According to rev-vdW-DF2, AlMe2Cl adsorbed on bare cubic TaN(100), distorted (molecular adsorption, coverage 0.65 nm⁻²) (remark: the thin slab distorts; the surface is metastable, as it has a lower form) has a closest bonding distance of adsorbate Cl to surface Ta of 2.60 Å.